DFT results

r2SCAN+rVV10 gives MnPdF6 (R-3) a theoretical density of 4.85 g/cc, a decomposition energy (negative if stable) of -62 meV atom⁻¹ and a cohesive energy of 3.90 eV per atom.